DFT results

We ran PBEsol ΔSCF on r2SCAN+rVV10 geometries on a surface O atom (bonded to Si, and to Si of the adsorbate; 0.1 Å above the adsorbate-free surface's top heavy atom) beside the adsorbed product of the step O-SiH2(NEt2)* + H → O-SiH(NEt2)* + H2 (earlier: SiH2(NEt2)2 binds at O-H and loses NEt2 as HNEt2) on (101)-oriented α-cristobalite SiO$_{2}$ with a single-silanol surface concentration of 4.9 × 10¹⁴ cm⁻² (surface coverage 0.61 nm⁻²) (remark: its lab check passed, but had no case like this; the product may have lower forms) and found that its O 1s core-electron binding energy (CEBE) from the adsorbate-free substrate's vacuum level on a scale anchored to one measured line is 537.79 eV and its O 1s binding energy shift relative to the substrate peak is -0.15 eV.